Calculated properties

We ran rev-vdW-DF2 on a free-standing 2D crystal of AgHS [No. 39] (4-layer-thick film) and found that its ionization potential is 5.3 eV.
We ran r2SCAN+D3(BJ) on a free-standing 2D crystal of CaSb2F12 [No. 2] (1-layer slab) and found that its ionization potential is 11.3 eV.
We ran revTPSS on the (110) surface of NaAlSe2 [I-42d] (11.7 Å film) and found that its ionization potential is 5.7 eV.
When the (110) surface plane of Ca-Zn-Sn compound CaZnSn [No. 216] (slab thickness = 9.3 Å) is calculated with r²SCAN, the ionization potential is 3.6 eV.
When the (001) surface plane of Bi2SSe2 [No. 62] (slab thickness = 17.3 Å) is calculated with MS0, the ionization potential is 5.4 eV.
When the (100) surface of Ag2B2SSe3 [C2] (9.0 Å film) is calculated with GGA-PBEsol, the ionization potential is 5.6 eV.
We ran GGA-PBEsol on a (010) surface slab of IrAsTe (~12 Å thick, outermost Te replaced by Se) and found that its ionization potential is 5.4 eV.
When the (11-20) surface plane of LiBC [No. 194] (slab thickness = 4.1 Å) is calculated with HSE06@PBE, the ionization potential is 4.1 eV.